Calculated properties

* ScFeSi [I4/mmm], (100) surface, 7.7 Å film: HISS (remark: doubtful) work function 4.17 eV